Calculated properties

formula, symmetry, system, functional, remark, result
monoclinic TiZr2HfS8, #6, "sheet, 2 monolayers", MGGAC, -, CBM depth below vacuum 5.76 eV
monoclinic Pt2S2SeTe, #8, "point defect V(S)^0 (site 2 of 4), 36-atom supercell", r2SCAN+D3(BJ), -, mean outward relaxation of the nearest neighbours around the defect 0.006 angstrom; maximum change in position of a host atom 0.073 angstrom
tetragonal CuNi2Mo, #123, "point defect Co(Ni), 1/16 substitution", HSE06 hybrid DFT, -, DOS near EF (about ±0.4 eV) 0.477 states/eV per atom
TiFePd4, Cmmm, -, PBEsol+DMFT, -, max. long-lived d moment (PM state) 2.465 μB; highest instantaneous on-site magnetic moment of the d electrons 2.681 μB
BaIrPdO6, P312, "neutral H interstitial, 27-atom cell, from the pure elements", r2SCAN-L, doubtful: it includes the strain energy of another functional's geometry, ΔEf -1.10 eV
cubic Al2CuNi (110), #225, film thickness 6.2 Å, r2SCAN meta-GGA, -, surface formation energy 1.47 J/m^2
orthorhombic AgPt3La4, #25, "point defect Pb(Ag), 1/4 substitution", r2SCAN meta-GGA, -, energy of substitution -0.61 eV
rhombohedral CrInO2, #166, -, SevenNet-l3i5 (machine-learned potential), -, elastic modulus C44 23.01 GPa; Poisson's ratio (Voigt–Reuss–Hill average) 0.304; polycrystalline longitudinal sound velocity 5.366 km s⁻¹; polycrystalline transverse sound velocity 2.845 km s⁻¹; elastic Debye temperature θD 396.2 K